DFT results

We ran r2SCAN+rVV10 on YMoN3 in Pna21 and found that its CB to CB+1 separation ΔE at the CBM k-point is 0.15 eV, its minimum splitting between the top two valence bands near the VBM is 0.00 eV, its smallest principal effective mass of holes is 1.87 m0, its hole effective mass in the heaviest direction is 2.66 m0, its absolute VBM offset between spin channels is 0.00 eV and its energy separation between the highest and second-highest valence bands at the VBM k-point is 0.22 eV.

We ran r2SCAN on Ba(OH)I in Pnma and found that its CB to CB+1 separation ΔE at the CBM k-point is 0.13 eV, its minimum splitting between the top two valence bands near the VBM is 0.00 eV, its smallest principal effective mass of holes is 1.55 m0, its hole effective mass in the heaviest direction is 3.41 m0, its absolute VBM offset between spin channels is 0.00 eV and its energy separation between the highest and second-highest valence bands at the VBM k-point is 0.02 eV.

When ZrMo2O8 in C2/c is calculated with r2SCAN, the CB to CB+1 separation ΔE at the CBM k-point is 0.28 eV, the minimum splitting between the top two valence bands near the VBM is 0.00 eV, the smallest principal effective mass of holes is 2.45 m0, the hole effective mass in the heaviest direction is 4.55 m0, the absolute VBM offset between spin channels is 0.00 eV and the energy separation between the highest and second-highest valence bands at the VBM k-point is 0.30 eV.

We ran r2SCAN on barium digermanate (BaGe2O5) in C2/c and found that its CB to CB+1 separation ΔE at the CBM k-point is 0.84 eV, its minimum splitting between the top two valence bands near the VBM is 0.00 eV, its smallest principal effective mass of holes is 2.38 m0, its hole effective mass in the heaviest direction is 42.15 m0, its absolute VBM offset between spin channels is 0.00 eV and its energy separation between the highest and second-highest valence bands at the VBM k-point is 0.04 eV.

We ran r2SCAN+rVV10 on Cs2NaSbBr6 in Fm-3m and found that its CB to CB+1 separation ΔE at the CBM k-point is 1.22 eV, its minimum splitting between the top two valence bands near the VBM is 0.74 eV, its smallest principal effective mass of holes is 1.92 m0, its hole effective mass in the heaviest direction is 1.92 m0, its absolute VBM offset between spin channels is 0.00 eV and its energy separation between the highest and second-highest valence bands at the VBM k-point is 1.10 eV.

We ran r2SCAN+rVV10 on MgHg2Te3 in Cc and found that its CB to CB+1 separation ΔE at the CBM k-point is 0.93 eV, its minimum splitting between the top two valence bands near the VBM is 0.00 eV, its smallest principal effective mass of holes is 0.52 m0, its hole effective mass in the heaviest direction is 0.73 m0, its absolute VBM offset between spin channels is 0.00 eV and its energy separation between the highest and second-highest valence bands at the VBM k-point is 0.01 eV.

We ran r2SCAN+rVV10 on Tl2CdGeTe4 in I-42m and found that its CB to CB+1 separation ΔE at the CBM k-point is 1.86 eV, its minimum splitting between the top two valence bands near the VBM is 0.51 eV, its smallest principal effective mass of holes is 0.33 m0, its hole effective mass in the heaviest direction is 1.91 m0, its absolute VBM offset between spin channels is 0.00 eV and its energy separation between the highest and second-highest valence bands at the VBM k-point is 0.57 eV.

We ran r2SCAN on Mg2GeSiN4 in Pc and found that its CB to CB+1 separation ΔE at the CBM k-point is 2.01 eV, its minimum splitting between the top two valence bands near the VBM is 0.04 eV, its smallest principal effective mass of holes is 1.08 m0, its hole effective mass in the heaviest direction is 3.82 m0, its absolute VBM offset between spin channels is 0.00 eV and its energy separation between the highest and second-highest valence bands at the VBM k-point is 0.10 eV.

We ran r2SCAN on SrCdS2 in Pnma and found that its CB to CB+1 separation ΔE at the CBM k-point is 0.34 eV, its minimum splitting between the top two valence bands near the VBM is 0.00 eV, its smallest principal effective mass of holes is 0.33 m0, its hole effective mass in the heaviest direction is 17.18 m0, its absolute VBM offset between spin channels is 0.00 eV and its energy separation between the highest and second-highest valence bands at the VBM k-point is 0.04 eV.

When cubic antiperovskite Ca3PN is calculated with r2SCAN+rVV10, the CB to CB+1 separation ΔE at the CBM k-point is 0.00 eV, the minimum splitting between the top two valence bands near the VBM is 0.00 eV, the smallest principal effective mass of holes is 0.44 m0, the hole effective mass in the heaviest direction is 0.44 m0, the absolute VBM offset between spin channels is 0.00 eV and the energy separation between the highest and second-highest valence bands at the VBM k-point is 0.00 eV.

We ran r2SCAN+rVV10 on Li2ZnSiTe4 in I-42m and found that its CB to CB+1 separation ΔE at the CBM k-point is 1.18 eV, its minimum splitting between the top two valence bands near the VBM is 0.00 eV, its smallest principal effective mass of holes is 0.66 m0, its hole effective mass in the heaviest direction is 4.89 m0, its absolute VBM offset between spin channels is 0.00 eV and its energy separation between the highest and second-highest valence bands at the VBM k-point is 0.32 eV.

We ran r2SCAN+rVV10 on InSb3Se6 in P2_1/m and found that its CB to CB+1 separation ΔE at the CBM k-point is 0.44 eV, its minimum splitting between the top two valence bands near the VBM is 0.05 eV, its smallest principal effective mass of holes is 1.07 m0, its hole effective mass in the heaviest direction is 4.07 m0, its absolute VBM offset between spin channels is 0.00 eV and its energy separation between the highest and second-highest valence bands at the VBM k-point is 0.30 eV.